Simulation summary

When SiH3(NMe2) adsorbed on Si0.5Ge0.5(100)-(2×1), with one H on each dimer atom (coverage 0.82 per nm², intact) is calculated with r²SCAN+rVV10 (remark: one random arrangement of the alloy), the shortest non-bonded adsorbate Si to surface H distance is 2.95 Å.